DFT results

SrLa3Au4 [P4/mmm] by r2SCAN → heat of formation -0.82 eV/atom